Crystal & Case & Functional & VBM depth below vacuum [eV] \\
\hline
CuPt-ordered Ga0.5Al0.5As & (11-20) face, 6.0 Å thick & HSE06@PBE & 5.59 \\